Nb₃B₂ [P4/mbm, #127] (face: (2 0 1), rich: B) was studied in r2SCAN meta-GGA, where its γ_(201) (most stable termination, B-rich limit) equals 2.95 J m-2.